First-principles data

Formula; Symmetry; Case; Functional; Remark; Theoretical bandgap energy [eV]
TiNbVW; F-43m; +0.75% biaxial strain in the (001) plane; WC; -; 0.0
Na3Ta2BiO9 (sodium tantalum bismuth oxide); P-3m1, no. 164; -; DFT-HSE06; -; 3.6
cubic Laves phase TiCo2; -; shear strain of +3.6% between the [001] and [110] directions; DFT-HSE06; -; 0.0
CsGeAs; P3m1, no. 156; -; WC; -; 0.2
La2Cr2O3Te2; I4/mmm, no. 139; -; DFT-HSE06; "not the ground state; doubtful"; 0.9
TbRu2B2 (terbium ruthenium boride); I4/mmm, no. 139; -0.5% [110] uniaxial strain; HSEsol; -; 0.0
ZnAlB4; Immm; -; r2SCAN+D3(BJ); -; 0.0
YAsO3; R3m, no. 160; keeping the InAsO3 lattice; DD-PBE0; -; 6.6
Ti3Pt3Ge2Sn; I-4m2; -; HSEsol; -; 1.5
In2Al2N3Sb; Pm, no. 6; under biaxial strain of +1.5% in the (100) plane; DFT-HSE06; -; 0.0
ordered BaTe0.6S0.2Se0.2; Cm, no. 8; shear strain of +5.4% between the [001] and [010] directions; DSH; -; 2.7
intermetallic YNi2Al; P4/mmm, no. 123; keeping the ScNi2Al lattice; HSEsol+SOC; -; 0.0
RbAuO2 (rubidium gold oxide); Cmcm, no. 63; -; r2SCANh; -; 2.9
ordered CdSe0.75Te0.25; R3m, no. 160; -; DFT-HSE06; -; 0.9
ordered TlOCl0.5I0.5; Pmm2, no. 25; -; HLE17; -; 0.2
ordered Ba0.5Sr0.5Fe2PAs; Amm2, no. 38; -; PBEsol+DMFT; -; 0.0
W2V2SSe7; P3m1; on the lattice of W2Mo2SSe7; PBEsol+DMFT; -; 0.0
Al2WO6 (aluminum tungsten oxide); P-31m, no. 162; under biaxial strain of -3.6% in the (0001) plane; DD-r2SCANH; -; 4.8
Zn2Hg2SSeTe2; Cmm2; -; DFT-HSE06; -; 0.7
intermetallic LaAgIn5; P4/mmm, no. 123; -; vdW-DF3-opt1; -; 0.0
ordered TaAs0.5P1.5; P1, no. 1; -; DFT-PBEsol; -; 0.0
PbPtS3Se; C2/m, no. 12; keeping the SnPtS3Se lattice; DFT-r2SCAN; -; 0.2
intermetallic Y5Co4Cu; P4/mmm, no. 123; keeping the Sc5Co4Cu lattice; DFT-HSE06; -; 0.0
KP3 (potassium phosphide); I4/mcm, no. 140; -; M06-SX; -; 1.9